When Ag2 Co1 In1 Pd1 (space group P3m1) ((0001) biaxial strain, ε = +2.4%) is calculated with LDA, the density of states within about 0.2 eV of the Fermi level is 1.386 states/eV per atom, the spin polarisation near the Fermi level is -73.61 % and the largest spin moment on one atom is 1.743 μB.

We ran LDA on ordered In0.25Ga0.75P0.25Sb0.75 (space group P3m1) and found that its density of states within about 0.2 eV of the Fermi level is 0.082 states/eV per atom.

We ran PBEsol on Al1 Co1 Cu1 Ti1 (space group Pmmm) and found that its density of states within about 0.2 eV of the Fermi level is 0.784 states/eV per atom, its mean Fermi velocity is 3.304 10⁵ m/s, its shear modulus (Hill average) is 68.04 GPa, its Young's modulus (Hill average) is 179.9 GPa, its Drude plasma energy (mean over directions) is 4.793 eV and its resistivity times mean free path, ρλ (mean over directions) is 8.405 10⁻¹⁶ Ω m².

When Si1 Ti3 (space group Pm-3m) is calculated with LDA (remark: doubtful: the average over energy may be far from the value at the Fermi level itself, and can even change the other way), the density of states within about 0.2 eV of the Fermi level is 1.269 states/eV per atom.

We ran r²SCAN+rVV10 on Ga1 La1 Ni2 (space group P63/mmc) and found that its density of states within about 0.2 eV of the Fermi level is 0.682 states/eV per atom.

We ran HSE06 on epsilon-tricobalt nitride ((11-20) biaxial strain, ε = -2.25%) (remark: doubtful: the cell isn't fully relaxed) and found that its density of states within about 0.2 eV of the Fermi level is 0.276 states/eV per atom, its spin polarisation near the Fermi level is -21.49 %, its largest spin moment on one atom is 2.229 μB, its energy relative to the unstrained cell is 26.50 meV/atom and its mean in-plane stress, positive in tension is -3.145 GPa.

When silver(II) fluoride (space group P21/c) ((001)-plane biaxial strain: +1%, cell clamped out of plane) is calculated with r²SCAN, the density of states within about 0.2 eV of the Fermi level is 0.421 states/eV per atom, the energy relative to the unstrained cell is 1.078 meV/atom and the mean in-plane stress, positive in tension is 1.227 GPa.

When Ag1 Nb1 Ni2 (space group P4/mmm) is calculated with HSE06, the density of states within about 0.2 eV of the Fermi level is 0.490 states/eV per atom and the mean Fermi velocity is 5.548 10⁵ m/s.

When ordered PbSi0.25Ge0.75 (space group R3m) is calculated with PBEsol, the density of states within about 0.2 eV of the Fermi level is 0.394 states/eV per atom.

When Au1 Ti1 Zn2 (space group F-43m) is calculated with HSE06, the density of states within about 0.2 eV of the Fermi level is 0.386 states/eV per atom and the mean Fermi velocity is 5.309 10⁵ m/s.

When Co4 Fe3 Ga1 (space group P4/mmm) is calculated with optB88-vdW, the density of states within about 0.2 eV of the Fermi level is 0.621 states/eV per atom, the spin polarisation near the Fermi level is -42.91 % and the largest spin moment on one atom is 2.751 μB.

We ran optB88-vdW on ordered NiTe0.25S0.75 (space group Pm) (-0.75% strain applied along the [100] axis) and found that its density of states within about 0.2 eV of the Fermi level is 0.729 states/eV per atom.